{"compound": "low-density amorphous InGaZnO4 (4.75 g/cm³)", "system": "96 O atoms, defect-free, melt-quenched sample 7", "method": "HSE06 on r²SCAN geometries", "remark": "such values missed their lab check; a learned potential made the glass", "all-site mean magnitude of C_Q (e²qQ/h) for ¹⁷O [MHz]": 4.37, "⟨abs(C_Q)⟩ of ¹⁷O over the 66 sites with 3 metal–O bonds each [MHz]": 4.98, "⟨abs(C_Q)⟩ of ¹⁷O over the 30 sites with 4 metal–O bonds each [MHz]": 3.04}